## GaTi<sub>3</sub> [I4/mmm, tetragonal]
DFT-LDA results
density of states within about 0.2 eV of the Fermi level: 0.921 states/eV per atom
mean Fermi velocity: 2.584 10⁵ m/s

## Si<sub>2</sub>CGe [P3m1, trigonal]
DFT (PBEsol) results
density of states within about 0.2 eV of the Fermi level: 0.259 states/eV per atom
mean Fermi velocity: 5.483 10⁵ m/s
Drude plasma energy (mean over directions): 3.947 eV
Drude plasma energy (in the basal plane): 4.504 eV
Drude plasma energy (along c): 2.482 eV
resistivity times mean free path, ρλ (mean over directions): 19.41 10⁻¹⁶ Ω m²

## RhGe<sub>2</sub> [Pnnm, orthorhombic]
optPBE-vdW results
density of states within about 0.2 eV of the Fermi level: 0.408 states/eV per atom

## InPdHf [Cmcm, orthorhombic]
DFT (PBEsol) results
density of states within about 0.2 eV of the Fermi level: 0.582 states/eV per atom
shear modulus (Hill average): 45.06 GPa
Young's modulus (Hill average): 121.5 GPa
Drude plasma energy (mean over directions): 3.867 eV
resistivity times mean free path, ρλ (mean over directions): 14.89 10⁻¹⁶ Ω m²
Poisson's ratio (Hill average): 0.347

## ordered Pd<sub>4</sub>Te<sub>0.5</sub>S<sub>0.5</sub> [P-4, tetragonal], (001) in-plane biaxial strain of -0.8%
DFT (r2SCAN) results
density of states within about 0.2 eV of the Fermi level: 0.455 states/eV per atom
energy relative to the unstrained cell: 0.816 meV/atom
mean in-plane stress, positive in tension: -0.982 GPa

## Zr2Ir [I4/mcm], +4.5% shear strain between [100] and [001]
hybrid DFT (HSE06) results
density of states within about 0.2 eV of the Fermi level: 0.704 states/eV per atom
energy relative to the unstrained cell: 6.269 meV/atom
shear stress: 2.205 GPa

## CdSnSeTe [Pm, monoclinic], same cell size and shape as SnGeSeTe
DFT (r2SCAN) results
density of states within about 0.2 eV of the Fermi level: 0.166 states/eV per atom
mean Fermi velocity: 6.369 10⁵ m/s

## CuSr<sub>2</sub> [I4/mmm, tetragonal], same cell size and shape as Sr<sub>2</sub>Au
hybrid DFT (HSE06) results
remark: doubtful
density of states within about 0.2 eV of the Fermi level: 0.807 states/eV per atom
mean Fermi velocity: 4.637 10⁵ m/s

## CuAuY<sub>2</sub>Ge<sub>2</sub> [P3m1, trigonal]
DFT (PBEsol) results
density of states within about 0.2 eV of the Fermi level: 0.219 states/eV per atom
shear modulus (Hill average): 57.25 GPa
Young's modulus (Hill average): 144.6 GPa
elastic constant C11: 194.8 GPa
elastic constant C12: 85.45 GPa
elastic constant C13: 65.46 GPa

## Cu<sub>2</sub>Pd<sub>3</sub> [R-3m, rhombohedral], under 8 GPa pressure
DFT (PBEsol) results
density of states within about 0.2 eV of the Fermi level: 0.876 states/eV per atom

## AgBa<sub>2</sub> [Amm2, orthorhombic]
hybrid DFT (HSE06) results
density of states within about 0.2 eV of the Fermi level: 0.761 states/eV per atom
mean Fermi velocity: 4.227 10⁵ m/s

## BaAg2Pb2 [I4/mmm]
rev-vdW-DF2 results
density of states within about 0.2 eV of the Fermi level: 0.384 states/eV per atom

## AlGaHf [P-6m2, hexagonal]
DFT (PBEsol) results
density of states within about 0.2 eV of the Fermi level: 0.425 states/eV per atom
mean Fermi velocity: 6.191 10⁵ m/s
Drude plasma energy (mean over directions): 5.209 eV
Drude plasma energy (in the basal plane): 4.316 eV
Drude plasma energy (along c): 6.643 eV
resistivity times mean free path, ρλ (mean over directions): 12.18 10⁻¹⁶ Ω m²

## MnP-type NiSi [Pnma], +2% biaxial strain in the (100) plane
hybrid DFT (HSE06) results
density of states within about 0.2 eV of the Fermi level: 0.207 states/eV per atom
mean in-plane stress, positive in tension: 4.204 GPa

## Zn<sub>2</sub>TaTi [P4/mmm, tetragonal]
r2SCAN+rVV10 results
density of states within about 0.2 eV of the Fermi level: 0.420 states/eV per atom
mean Fermi velocity: 5.895 10⁵ m/s
spin polarisation near the Fermi level: 8.56 %
largest spin moment on one atom: 0.829 μB

## CuRh<sub>2</sub>Ir<sub>2</sub> [Cm, monoclinic]
SG4 results
density of states within about 0.2 eV of the Fermi level: 0.976 states/eV per atom

## BaSrPt2Ga2 [P-3m1]
r2SCAN+SOC results
density of states within about 0.2 eV of the Fermi level: 0.556 states/eV per atom

## Cu<sub>2</sub>Zr<sub>2</sub>GeSiSb<sub>2</sub> [P-4m2, tetragonal], same cell size and shape as Zr<sub>2</sub>Cu<sub>2</sub>GeSiAs<sub>2</sub>
hybrid DFT (HSE06) results
density of states within about 0.2 eV of the Fermi level: 0.129 states/eV per atom

## AlV<sub>5</sub> [Cmmm, orthorhombic]
DFT (PBEsol) results
density of states within about 0.2 eV of the Fermi level: 0.982 states/eV per atom
shear modulus (Hill average): 64.58 GPa
Young's modulus (Hill average): 172.9 GPa
Poisson's ratio (Hill average): 0.339
longitudinal speed of sound in a polycrystal: 6.720 km/s
transverse speed of sound in a polycrystal: 3.319 km/s

## SrScZn2Ga2 [P-3m1]
DFT-LDA results
density of states within about 0.2 eV of the Fermi level: 0.414 states/eV per atom

## Ga<sub>3</sub>La<sub>2</sub>Ca [P4/mmm, tetragonal], uniaxially strained by +2.4% along [001], zero transverse strain
hybrid DFT (HSE06) results
density of states within about 0.2 eV of the Fermi level: 0.587 states/eV per atom

## Mo3S5Se [Cm]
rVV10 results
density of states within about 0.2 eV of the Fermi level: 0.484 states/eV per atom
shear modulus (Hill average): 31.11 GPa
Young's modulus (Hill average): 77.78 GPa
Poisson's ratio (Hill average): 0.250

## CuIrV<sub>2</sub> [P4/mmm, tetragonal]
DFT (r2SCAN) results
density of states within about 0.2 eV of the Fermi level: 1.246 states/eV per atom
mean Fermi velocity: 3.107 10⁵ m/s
Drude plasma energy (mean over directions): 5.682 eV
Drude plasma energy (in the basal plane): 6.146 eV
Drude plasma energy (along c): 4.618 eV
resistivity times mean free path, ρλ (mean over directions): 5.870 10⁻¹⁶ Ω m²

## Cu<sub>3</sub>Ag<sub>2</sub>Ta [P4mm, tetragonal], under 16 GPa pressure
DFT (PBEsol) results
density of states within about 0.2 eV of the Fermi level: 0.477 states/eV per atom